Relaxed structures from a DFT study of Ru(Me-amd)(CO)2 adsorbed on Ru(10-15) precovered with 23.6 B per nm²

They can include metastable forms and reference structures, such as a clean host or a free molecule. Learned potentials proposed many of the starting structures, and made any amorphous part.

A slab (B40C6H9N2O2Ru101), relaxed in rev-vdW-DF2 with the first 50 atoms held:
160
Lattice="14.2115 0 0 -6.4626 11.9131 0 0 0 27.5" pbc="T T F"
Ru 7.378 0.919 6
Ru 6.086 3.301 6
Ru 4.793 5.684 6
Ru 3.501 8.067 6
Ru 2.208 10.449 6
Ru 0.273 0.148 6.134
Ru -1.02 2.53 6.134
Ru -2.312 4.913 6.134
Ru -3.605 7.296 6.134
Ru -4.897 9.678 6.134
Ru 4.793 1.058 6.803
Ru 3.501 3.441 6.803
Ru 2.208 5.824 6.803
Ru 0.916 8.206 6.803
Ru -0.377 10.589 6.803
Ru 11.899 0.287 6.937
Ru 10.607 2.67 6.937
Ru 9.314 5.053 6.937
Ru 8.022 7.435 6.937
Ru 6.729 9.818 6.937
Ru 2.208 1.198 7.607
Ru 0.916 3.581 7.607
Ru -0.377 5.963 7.607
Ru -1.669 8.346 7.607
Ru -2.962 10.729 7.607
Ru 9.314 0.427 7.741
Ru 8.022 2.81 7.741
Ru 6.729 5.192 7.741
Ru 5.437 7.575 7.741
Ru 4.144 9.957 7.741
Ru -0.377 1.338 8.41
Ru -1.669 3.72 8.41
Ru -2.962 6.103 8.41
Ru -4.254 8.485 8.41
Ru -5.547 10.868 8.41
Ru 6.729 0.567 8.544
Ru 5.437 2.949 8.544
Ru 4.144 5.332 8.544
Ru 2.852 7.714 8.544
Ru 1.559 10.097 8.544
Ru 11.25 1.477 9.214
Ru 9.957 3.86 9.214
Ru 8.665 6.242 9.214
Ru 7.372 8.625 9.214
Ru 6.08 11.008 9.214
Ru 4.144 0.706 9.348
Ru 2.852 3.089 9.348
Ru 1.559 5.471 9.348
Ru 0.267 7.854 9.348
Ru -1.026 10.237 9.348
Ru 8.659 1.632 9.959
Ru 7.36 3.977 9.992
Ru 6.055 6.354 9.994
Ru 4.739 8.775 10.013
Ru 3.493 11.146 9.992
Ru 1.551 0.847 10.107
Ru 0.29 3.195 10.094
Ru -1.068 5.633 10.093
Ru -2.346 7.962 10.132
Ru -3.586 10.377 10.107
Ru 0.919 11.284 10.737
Ru 4.871 4.184 10.844
Ru 2.21 8.914 10.838
Ru 6.086 1.749 10.937
Ru 3.492 6.534 10.886
Ru 8.012 10.482 10.911
Ru 13.176 1.022 10.969
Ru 11.808 3.34 10.961
Ru 10.534 5.696 11.019
Ru 9.221 8.087 10.98
Ru 3.499 1.817 11.642
Ru 2.16 4.296 11.601
Ru 0.834 6.589 11.571
Ru 6.629 8.258 11.602
Ru -1.649 11.38 11.645
Ru 10.616 1.154 11.695
Ru 7.976 5.875 11.725
Ru -0.432 8.976 11.705
Ru 5.409 10.689 11.712
Ru 9.246 3.441 11.783
B 7.988 1.203 11.907
Ru -0.447 4.364 12.286
Ru -3.096 9.158 12.381
Ru -4.234 11.538 12.413
Ru 0.981 2.057 12.469
Ru -1.672 6.756 12.521
B 2.28 7.756 12.645
B 0.839 10.411 12.617
Ru 2.887 10.968 12.554
B 4.859 3.105 12.683
B 3.982 4.844 12.668
Ru 4.199 8.654 12.923
Ru 5.612 6.164 13.028
Ru 7.458 11.688 13.111
Ru 6.897 3.329 13.284
Ru 8.393 9.296 13.287
Ru 11.184 4.449 13.434
Ru 9.743 6.944 13.439
B 7.583 7.374 13.405
Ru 12.641 2.06 13.528
B 9.034 4.92 13.515
B 1.236 4.242 13.707
B 6.259 8.375 13.713
B -2.499 11.264 13.737
B 10.719 0.618 13.847
B 3.074 1.048 13.793
Ru 5.196 1.241 13.774
Ru 8.687 1.313 13.833
B 10.612 2.388 13.823
B -1.451 8.562 13.752
B 6.038 10.036 13.783
Ru 2.576 5.989 13.871
Ru 3.09 3.266 13.994
B 9.248 3.363 14.002
B 0.334 5.706 14.011
B 7.647 5.827 14.01
Ru 0.518 7.789 13.976
B 5.683 11.675 14.075
Ru -0.501 10.459 14.171
B 1.597 11.012 14.242
B 4.404 10.685 14.297
B -0.481 4.053 14.437
B 2.573 8.191 14.369
B 1.519 0.058 14.537
B 6.959 0.386 14.527
B 0.22 1.225 14.473
B 4.443 5.011 14.456
B -1.299 5.466 14.516
B -2.669 6.306 14.529
B -4.194 8.867 14.48
B -4.218 10.52 14.512
B 6.236 4.885 14.587
B -2.862 7.923 14.618
B -2.638 9.642 14.574
B 3.026 9.878 14.58
B 0.622 2.851 14.661
B 1.812 1.694 14.798
B 7.973 4.412 14.882
B 1.444 9.407 14.911
B 6.94 2.041 15.008
Ru 5.073 3.484 15.843
H 9.543 5.956 16.111
N 8.357 4.251 16.339
N 6.991 2.364 16.531
C 3.951 2.187 16.726
H 6.022 0.528 16.854
C 9.203 5.304 16.923
C 7.825 3.31 17.094
C 4.783 4.762 17.166
C 6.719 1.18 17.389
O 3.287 1.512 17.394
H 10.088 4.877 17.413
H 7.651 0.622 17.568
H 8.624 5.913 17.635
O 4.611 5.553 17.998
H 6.265 1.476 18.341
C 8.105 3.243 18.561
H 8.639 2.314 18.812
H 8.705 4.088 18.9
H 7.161 3.244 19.126

A slab (B40C6H9N2O2Ru101), relaxed in rev-vdW-DF2 with the first 50 atoms held:
160
Lattice="14.2115 0 0 -6.4626 11.9131 0 0 0 27.5" pbc="T T F"
Ru 7.378 0.919 6
Ru 6.086 3.301 6
Ru 4.793 5.684 6
Ru 3.501 8.067 6
Ru 2.208 10.449 6
Ru 0.273 0.148 6.134
Ru -1.02 2.53 6.134
Ru -2.312 4.913 6.134
Ru -3.605 7.296 6.134
Ru -4.897 9.678 6.134
Ru 4.793 1.058 6.803
Ru 3.501 3.441 6.803
Ru 2.208 5.824 6.803
Ru 0.916 8.206 6.803
Ru -0.377 10.589 6.803
Ru 11.899 0.287 6.937
Ru 10.607 2.67 6.937
Ru 9.314 5.053 6.937
Ru 8.022 7.435 6.937
Ru 6.729 9.818 6.937
Ru 2.208 1.198 7.607
Ru 0.916 3.581 7.607
Ru -0.377 5.963 7.607
Ru -1.669 8.346 7.607
Ru -2.962 10.729 7.607
Ru 9.314 0.427 7.741
Ru 8.022 2.81 7.741
Ru 6.729 5.192 7.741
Ru 5.437 7.575 7.741
Ru 4.144 9.957 7.741
Ru -0.377 1.338 8.41
Ru -1.669 3.72 8.41
Ru -2.962 6.103 8.41
Ru -4.254 8.485 8.41
Ru -5.547 10.868 8.41
Ru 6.729 0.567 8.544
Ru 5.437 2.949 8.544
Ru 4.144 5.332 8.544
Ru 2.852 7.714 8.544
Ru 1.559 10.097 8.544
Ru 11.25 1.477 9.214
Ru 9.957 3.86 9.214
Ru 8.665 6.242 9.214
Ru 7.372 8.625 9.214
Ru 6.08 11.008 9.214
Ru 4.144 0.706 9.348
Ru 2.852 3.089 9.348
Ru 1.559 5.471 9.348
Ru 0.267 7.854 9.348
Ru -1.026 10.237 9.348
Ru 8.653 1.625 9.965
Ru 7.364 3.976 10
Ru 6.053 6.346 9.98
Ru 4.74 8.764 10.011
Ru 3.486 11.143 9.994
Ru 1.554 0.841 10.099
Ru 0.294 3.187 10.088
Ru -1.068 5.637 10.088
Ru -2.336 7.965 10.138
Ru -3.581 10.377 10.108
Ru 0.925 11.312 10.729
Ru 2.217 8.913 10.827
Ru 6.057 1.773 10.853
Ru 4.866 4.178 10.857
Ru 3.495 6.532 10.89
Ru 8.009 10.465 10.91
Ru 13.175 1.004 10.963
Ru 11.818 3.335 10.951
Ru 10.542 5.705 11.02
Ru 9.209 8.077 10.985
Ru 2.154 4.297 11.595
Ru 0.835 6.597 11.576
Ru 6.615 8.231 11.612
Ru 10.628 1.141 11.68
Ru 3.514 1.817 11.665
Ru 7.967 5.855 11.722
Ru -0.421 8.994 11.716
Ru 5.401 10.673 11.709
Ru -1.628 11.405 11.684
Ru 9.279 3.417 11.821
B 7.866 1.607 11.957
Ru -0.432 4.367 12.259
Ru -3.101 9.145 12.384
Ru -4.242 11.515 12.401
Ru 0.975 2.039 12.464
Ru -1.661 6.767 12.507
B 3.936 4.905 12.64
B 0.753 10.555 12.628
Ru 2.864 10.979 12.554
B 4.807 3.119 12.736
B 2.216 7.817 12.655
Ru 4.168 8.661 12.95
Ru 5.598 6.192 13.134
Ru 7.458 11.658 13.105
Ru 6.811 3.421 13.239
Ru 8.358 9.251 13.312
Ru 11.291 4.451 13.423
Ru 9.746 6.932 13.444
B 7.579 7.299 13.418
Ru 12.647 2.02 13.467
B 9.145 4.888 13.473
B 2.937 1.073 13.737
B 10.644 2.352 13.731
B 1.182 4.247 13.7
B 6.242 8.314 13.738
B -2.521 11.269 13.738
B 10.695 0.56 13.793
Ru 8.688 1.379 13.817
B -1.475 8.593 13.764
B 6.042 9.99 13.769
B 7.627 5.616 13.867
Ru 2.506 6.012 13.861
Ru 5.075 1.266 14.024
Ru 3.019 3.283 13.998
B 0.295 5.73 13.981
Ru 0.48 7.818 14.002
B 5.678 11.642 14.056
B 9.458 3.394 14.173
Ru -0.503 10.501 14.221
B 1.589 11.087 14.247
B 4.407 10.649 14.291
B -0.596 4.058 14.397
B 4.302 4.975 14.439
B 2.525 8.225 14.376
B 1.488 0.079 14.537
B 0.164 1.209 14.479
B -4.228 8.887 14.507
B -4.244 10.543 14.509
B 6.951 0.456 14.561
B 0.503 2.847 14.63
B -1.295 5.519 14.612
B -2.644 6.361 14.552
B -2.892 7.965 14.631
B -2.669 9.669 14.578
B 3.002 9.902 14.587
B 1.734 1.724 14.812
B 8.191 4.294 14.819
B 6.089 5.098 14.791
B 1.409 9.463 14.906
B 7.006 2.169 14.976
Ru 5.048 3.42 15.832
C 4.436 1.423 15.94
N 6.388 5.003 16.241
C 7.641 4.145 16.328
N 7.051 2.743 16.379
O 4.037 0.707 16.793
H 5.155 6.548 16.901
H 6.901 6.846 17.134
C 3.872 3.759 17.248
C 6.107 6.083 17.188
H 8.968 5.519 17.294
H 6.771 0.943 17.407
H 9.459 3.825 17.41
C 8.59 4.497 17.446
C 7.345 1.872 17.523
H 8.417 1.615 17.553
O 3.115 3.989 18.094
H 6.028 5.7 18.214
H 8.133 4.433 18.444
H 7.048 2.35 18.466

A slab (B40C6H9N2O2Ru101), relaxed in rev-vdW-DF2 with the first 50 atoms held:
160
Lattice="14.2115 0 0 -6.4626 11.9131 0 0 0 27.5" pbc="T T F"
Ru 7.378 0.919 6
Ru 6.086 3.301 6
Ru 4.793 5.684 6
Ru 3.501 8.067 6
Ru 2.208 10.449 6
Ru 0.273 0.148 6.134
Ru -1.02 2.53 6.134
Ru -2.312 4.913 6.134
Ru -3.605 7.296 6.134
Ru -4.897 9.678 6.134
Ru 4.793 1.058 6.803
Ru 3.501 3.441 6.803
Ru 2.208 5.824 6.803
Ru 0.916 8.206 6.803
Ru -0.377 10.589 6.803
Ru 11.899 0.287 6.937
Ru 10.607 2.67 6.937
Ru 9.314 5.053 6.937
Ru 8.022 7.435 6.937
Ru 6.729 9.818 6.937
Ru 2.208 1.198 7.607
Ru 0.916 3.581 7.607
Ru -0.377 5.963 7.607
Ru -1.669 8.346 7.607
Ru -2.962 10.729 7.607
Ru 9.314 0.427 7.741
Ru 8.022 2.81 7.741
Ru 6.729 5.192 7.741
Ru 5.437 7.575 7.741
Ru 4.144 9.957 7.741
Ru -0.377 1.338 8.41
Ru -1.669 3.72 8.41
Ru -2.962 6.103 8.41
Ru -4.254 8.485 8.41
Ru -5.547 10.868 8.41
Ru 6.729 0.567 8.544
Ru 5.437 2.949 8.544
Ru 4.144 5.332 8.544
Ru 2.852 7.714 8.544
Ru 1.559 10.097 8.544
Ru 11.25 1.477 9.214
Ru 9.957 3.86 9.214
Ru 8.665 6.242 9.214
Ru 7.372 8.625 9.214
Ru 6.08 11.008 9.214
Ru 4.144 0.706 9.348
Ru 2.852 3.089 9.348
Ru 1.559 5.471 9.348
Ru 0.267 7.854 9.348
Ru -1.026 10.237 9.348
Ru 8.66 1.629 9.96
Ru 7.357 3.976 9.989
Ru 6.054 6.354 9.996
Ru 4.739 8.78 10.014
Ru 3.494 11.147 9.994
Ru 1.55 0.841 10.092
Ru 0.282 3.201 10.096
Ru -1.069 5.631 10.094
Ru -2.348 7.961 10.133
Ru -3.583 10.369 10.1
Ru 0.919 11.289 10.739
Ru 2.21 8.918 10.842
Ru 6.08 1.76 10.949
Ru 4.863 4.184 10.852
Ru 3.491 6.537 10.886
Ru 8.006 10.482 10.916
Ru 13.178 1.016 10.976
Ru 11.812 3.346 10.955
Ru 10.535 5.697 11.014
Ru 9.223 8.087 10.976
Ru 3.485 1.808 11.632
Ru 2.159 4.306 11.6
Ru 0.832 6.596 11.564
Ru 6.632 8.263 11.598
Ru -1.649 11.384 11.649
Ru 10.628 1.158 11.697
Ru 7.98 5.869 11.722
Ru -0.428 8.976 11.707
Ru 5.416 10.698 11.716
Ru 9.239 3.428 11.785
B 7.972 1.234 11.915
Ru -0.446 4.37 12.296
Ru 0.951 2.063 12.409
Ru -3.094 9.159 12.381
Ru -4.253 11.532 12.38
Ru -1.671 6.749 12.531
B 2.29 7.744 12.643
B 0.842 10.416 12.617
Ru 2.89 10.975 12.557
B 4.862 3.066 12.679
B 3.989 4.822 12.686
Ru 4.204 8.656 12.929
Ru 5.628 6.159 12.996
Ru 7.47 11.702 13.14
Ru 6.864 3.342 13.325
Ru 8.396 9.3 13.298
Ru 11.176 4.439 13.416
Ru 9.751 6.928 13.44
B 7.593 7.383 13.39
B 9.038 4.9 13.514
Ru 12.691 2.079 13.591
B 1.267 4.235 13.712
B 6.265 8.378 13.707
B -1.432 8.552 13.735
B -2.505 11.236 13.73
B 10.723 0.61 13.839
B 2.994 1.03 13.75
Ru 5.146 1.214 13.799
Ru 8.68 1.317 13.839
B 10.622 2.376 13.763
B 6.053 10.042 13.784
Ru 2.606 5.972 13.868
B 9.253 3.352 14.011
B 7.719 5.863 14.029
Ru 0.533 7.763 13.976
Ru 3.084 3.193 14.069
B 0.373 5.679 14.094
B 5.691 11.678 14.103
Ru -0.492 10.445 14.179
B 1.599 11.017 14.246
B 4.411 10.679 14.289
B 2.58 8.194 14.362
B 1.596 0.037 14.509
B 6.944 0.381 14.52
B 0.303 1.208 14.498
B -0.388 4.036 14.457
B 4.479 5.133 14.489
B -1.287 5.41 14.472
B -2.663 6.261 14.529
B -4.177 8.828 14.47
B -4.197 10.473 14.518
B 0.725 2.801 14.586
B 6.292 4.987 14.594
B -2.834 7.882 14.597
B -2.62 9.609 14.57
B 3.028 9.879 14.577
B 7.97 4.418 14.899
B 1.446 9.403 14.903
B 6.91 2.029 15.006
B 1.912 1.596 15.171
Ru 5.105 3.583 15.786
C 3.545 2.475 15.943
H 9.521 5.929 16.174
N 8.366 4.198 16.349
O 2.65 1.723 16.493
N 6.905 2.374 16.527
H 5.677 0.711 16.866
C 9.294 5.178 16.938
C 7.821 3.249 17.089
H 10.238 4.701 17.24
C 4.856 4.663 17.279
C 6.46 1.255 17.4
H 7.295 0.566 17.601
H 8.829 5.684 17.796
O 4.719 5.316 18.231
H 6.046 1.641 18.34
C 8.179 3.09 18.53
H 8.496 2.058 18.737
H 8.985 3.763 18.826
H 7.304 3.298 19.166

A slab (B40C6H9N2O2Ru101), relaxed in rev-vdW-DF2 with the first 50 atoms held:
160
Lattice="14.2115 0 0 -6.4626 11.9131 0 0 0 27.5" pbc="T T F"
Ru 7.378 0.919 6
Ru 6.086 3.301 6
Ru 4.793 5.684 6
Ru 3.501 8.067 6
Ru 2.208 10.449 6
Ru 0.273 0.148 6.134
Ru -1.02 2.53 6.134
Ru -2.312 4.913 6.134
Ru -3.605 7.296 6.134
Ru -4.897 9.678 6.134
Ru 4.793 1.058 6.803
Ru 3.501 3.441 6.803
Ru 2.208 5.824 6.803
Ru 0.916 8.206 6.803
Ru -0.377 10.589 6.803
Ru 11.899 0.287 6.937
Ru 10.607 2.67 6.937
Ru 9.314 5.053 6.937
Ru 8.022 7.435 6.937
Ru 6.729 9.818 6.937
Ru 2.208 1.198 7.607
Ru 0.916 3.581 7.607
Ru -0.377 5.963 7.607
Ru -1.669 8.346 7.607
Ru -2.962 10.729 7.607
Ru 9.314 0.427 7.741
Ru 8.022 2.81 7.741
Ru 6.729 5.192 7.741
Ru 5.437 7.575 7.741
Ru 4.144 9.957 7.741
Ru -0.377 1.338 8.41
Ru -1.669 3.72 8.41
Ru -2.962 6.103 8.41
Ru -4.254 8.485 8.41
Ru -5.547 10.868 8.41
Ru 6.729 0.567 8.544
Ru 5.437 2.949 8.544
Ru 4.144 5.332 8.544
Ru 2.852 7.714 8.544
Ru 1.559 10.097 8.544
Ru 11.25 1.477 9.214
Ru 9.957 3.86 9.214
Ru 8.665 6.242 9.214
Ru 7.372 8.625 9.214
Ru 6.08 11.008 9.214
Ru 4.144 0.706 9.348
Ru 2.852 3.089 9.348
Ru 1.559 5.471 9.348
Ru 0.267 7.854 9.348
Ru -1.026 10.237 9.348
Ru 8.654 1.629 9.962
Ru 7.364 3.98 9.998
Ru 6.054 6.348 9.98
Ru 4.74 8.77 10.011
Ru 3.487 11.143 9.993
Ru 1.54 0.838 10.099
Ru 0.296 3.187 10.081
Ru -1.064 5.643 10.089
Ru -2.338 7.967 10.134
Ru -3.588 10.375 10.113
Ru 0.924 11.304 10.734
Ru 4.851 4.181 10.833
Ru 2.211 8.91 10.838
Ru 6.063 1.756 10.895
Ru 3.515 6.541 10.883
Ru 8.013 10.475 10.915
Ru 13.18 1.018 10.973
Ru 11.806 3.335 10.952
Ru 10.541 5.703 11.019
Ru 9.211 8.085 10.985
Ru 3.496 1.796 11.626
Ru 2.179 4.291 11.607
Ru 0.848 6.587 11.615
Ru 6.626 8.25 11.609
Ru 10.619 1.145 11.692
Ru 7.972 5.865 11.722
Ru -0.429 8.983 11.706
Ru 5.405 10.682 11.71
Ru -1.652 11.372 11.657
Ru 9.281 3.43 11.802
B 7.912 1.488 11.941
Ru -0.453 4.353 12.249
Ru -3.106 9.147 12.391
Ru -4.239 11.53 12.415
Ru 0.987 2.053 12.483
Ru -1.671 6.767 12.495
B 4.922 2.952 12.617
B 3.873 5.12 12.622
B 0.791 10.481 12.621
Ru 2.873 10.969 12.555
B 2.266 7.762 12.658
Ru 4.185 8.669 12.956
Ru 5.612 6.244 13.128
Ru 7.457 11.674 13.112
Ru 6.888 3.386 13.192
Ru 8.363 9.272 13.31
Ru 11.261 4.451 13.426
Ru 9.75 6.94 13.447
B 7.581 7.336 13.409
Ru 12.641 2.034 13.506
B 9.125 4.899 13.476
B 1.173 4.205 13.665
B 6.243 8.345 13.743
B 10.697 0.582 13.81
B 3.006 1.052 13.834
Ru 8.682 1.342 13.828
B 10.627 2.371 13.771
B 4.953 4.336 13.803
B -1.509 8.574 13.808
B 6.046 10.017 13.775
B -2.517 11.299 13.762
Ru 5.126 1.241 13.895
B 0.284 5.715 13.911
B 7.659 5.703 13.917
Ru 2.451 6.024 13.937
Ru 3.069 3.284 14.04
Ru 0.448 7.829 13.987
B 9.373 3.384 14.14
B 5.673 11.66 14.066
Ru -0.519 10.485 14.19
B 1.583 11.06 14.242
B 4.401 10.659 14.299
B -0.587 4.069 14.398
B 2.51 8.226 14.36
B 0.178 1.216 14.498
B -2.634 6.384 14.543
B -4.247 8.893 14.527
B -4.262 10.544 14.513
B 1.499 0.089 14.551
B 6.938 0.422 14.571
B 0.503 2.847 14.617
B -1.29 5.532 14.586
B -2.684 9.679 14.585
B 2.996 9.9 14.589
B -2.921 7.975 14.687
B 1.753 1.73 14.816
B 8.141 4.342 14.835
B 6.181 5.038 14.778
B 1.398 9.45 14.903
B 6.952 2.115 14.956
C 3.356 4.375 15.761
Ru 4.993 3.268 15.911
O 2.845 5.389 16.184
N 7.026 2.715 16.332
C 7.591 4.119 16.341
N 6.305 4.947 16.274
H 5.128 6.56 16.875
H 6.885 6.882 16.926
C 6.106 6.125 17.121
H 6.786 0.883 17.31
C 4.22 2.233 17.26
H 9.405 3.798 17.435
H 8.874 5.483 17.376
H 8.408 1.604 17.5
C 7.329 1.825 17.464
C 8.52 4.448 17.483
O 3.664 1.606 18.065
H 6.115 5.843 18.182
H 7.004 2.269 18.414
H 8.048 4.339 18.471
